B3LYP run on pyrite-type manganese ditelluride [Pa-3, no. 205] finished: theoretical Eg = 1.3 eV